Calculated properties

1. Cu2HgTiS4 (I-42m): HSE06 (remark: without LO-TO splitting) top zone-centre optical mode 410 cm-1
2. 4H-Ge (P63/mmc), -0.8% uniaxial strain along [11-20]: HSE06 mean ε_trans 0.139 %
3. SrHfO3 (strontium hafnate) (Cmcm), +1% biaxial strain in the (001) plane: r²SCAN volume per atom 13.9 Å³ per atom
4. Sr2Nb2O7 (strontium pyroniobate) (C2/m): SCAN+rVV10 (remark: doubtful) directionally averaged hole effective mass (harmonic mean) 1.831 m_0
5. Cs2Ba2BiSb (P-4m2): r²SCAN (remark: doubtful) directionally averaged hole effective mass (harmonic mean) 1.082 m_0
6. Cd2Hg2ZnSe5 (R3m), +1.2% biaxial strain in the (10-10) plane: GGA-PBEsol (remark: without LO-TO splitting) top zone-centre optical mode 211 cm-1
7. Cs2PtCl2Br2 (Pmm2): LDA (remark: doubtful) directionally averaged hole effective mass (harmonic mean) 4.271 m_0
8. LaZn2Al2 (P4/mmm): LDA density of states within about 0.2 eV of the Fermi energy 0.285 states/eV per atom
9. AgCuIn2Te4 (I-42m), +2% biaxial strain in the (001) plane, other dimensions held: PET-OMat-S (machine-learned potential) (remark: without LO-TO splitting) top zone-centre optical mode 154 cm-1
10. SrCaMgPAs (Cmc21), at 1 GPa: HSE06 volume per atom 25.4 Å³ per atom
11. Sc3Ge (Pm-3m): GGA-PBEsol (remark: doubtful) λ 1.202, average distance an electron travels between collisions at 300 K 1.107 nm
12. Sr4Au4As3P (Imm2): GGA-PBEsol ρ 7.752 g cm⁻³, mean NN distance 2.668 Å, lattice constant a 6.050 Å, lattice parameter b 12.69 Å, cell parameter along the c axis 7.783 Å, average nearest-neighbor distance around P (CN = 2) 2.384 Å